Simulation summary

## orthorhombic scandium dihydride [#62]
PBE results
total magnetic moment per atom: 0.00 Bohr magnetons per atom

## NaLiCrO4 [Cmcm]
r²SCAN results
total magnetic moment per atom: 0.00 Bohr magnetons per atom

## orthorhombic Ba2SrZrO5 [#44]
HSE06 results
total magnetic moment per atom: 0.00 Bohr magnetons per atom

## cubic Ta6AuSn [#200]
PBE results
total magnetic moment per atom: 0.00 Bohr magnetons per atom